When ordered Cs0.75Rb0.25Cl (space group Cmmm, no. 65) is calculated with GGA-PBE (remark: doubtful), the hole mass (harmonic mean over directions) is 1.567 m_e.

When Ga4AlN5 (space group I-4m2) is calculated with MS2, the hole mass (harmonic mean over directions) is 0.398 m_e.